First-principles data

r2SCAN gives the oxygen vacancy (V_O) after addition of H and F, in the interfacial region of amorphous SiO2 on amorphous InGaZnO4 (model 2) (a-SiO2 side of interface 1, d = 0.4 Å) (remark: one site in one model; shallow levels aren't counted; includes a wider rearrangement of the stack; its depth differs with its charge) a stable charge state q for any EF in the a-InGaZnO4 gap of 2 e.